Calculations on ZnSnF6 [Fm-3m] with PBEsol+D3(BJ)-ATM (remark: without LO-TO splitting) yield a highest zone-center phonon of 637 cm⁻¹. Calculations on strontium digallide [P6/mmm, #191] with RPA@r2SCAN yield a formation energy of -0.55 eV per atom. Calculations on AlCuTa [Imma, #74] with EAM (force field) (remark: doubtful: it relaxed to a cell whose proportions differ from the given one's by over 8%) yield a volume of 15.2 Å³ per atom. With DFT (PBEsol), we obtain for Ga2Ti6N [I4/mmm, #139] a volume of 14.5 Å³ per atom. Calculations on B4AsP3 [P-43m, #215] with PET-OMAD-S (machine-learned potential) yield a shear modulus (Hill average) of 126.3 GPa, a Young's modulus (Hill average) of 296.8 GPa, a highest zone-centre vibration of the computed cell of 769.9 cm⁻¹, an energy of mixing from BP and BAs in the F-43m structure of 12.40 meV/atom, a Poisson's ratio (Hill average) of 0.175 and a Vickers hardness (empirical estimate) of 19.07 GPa. With DFT (r2SCAN), we obtain for Be4CdS5 [I-4m2] a density of 3.151 g/cm³, a mean distance to the nearest neighbour of 2.162 Å, a lattice constant a of 3.536 Å, a lattice constant c of 26.03 Å and a mean distance from the Be site to its 4 nearest neighbours of 2.129 Å. Calculations on Zn3MgSe4 [P-43m, #215] with DFT (r2SCAN) yield a volume of 23.6 Å³ per atom. Calculations on AlInN2 [P3m1, #156] (uniaxial strain ∥ [0001]: -1.5%) with rev-vdW-DF2 yield a theoretical smallest direct gap of 0.777 eV. Measurements on Al0.5In0.5N (alloy, wurtzite, P63mc) find an optical gap of 2.56 eV (film, sputtered on sapphire, degenerate n-type 10^20-10^21 cm-3, Burstein-Moss shifted). With RPA@r2SCAN, we obtain for RhMnTiHf [P4mm, #99] a formation energy of -0.59 eV per atom. With PBEsol+D3(BJ), we obtain for La2MgGeO6 [R-3, #148] (uniaxial strain ∥ [11-20]: +2%) a volume of 11.5 Å³ per atom. With DFT (PBEsol), we obtain for strontium zirconium trioxide [P21/m, #11] a formation energy of -3.25 eV per atom. When SrZrO3 (Pnma) is measured, the formation enthalpy is -1767.3 kJ/mol (298 K). Calculations on AlAgSiS4 [I-4, #82] (under biaxial strain of +1% in the (001) plane, other dimensions fixed) with DFT (r2SCAN) yield a lowest optical phonon at the zone centre (negative if imaginary) of 64.51 cm⁻¹, a mean electronic relative permittivity of 4.885, a long-wavelength refractive index (mean over directions) of 2.210 and a birefringence (extraordinary less ordinary index) of -0.017.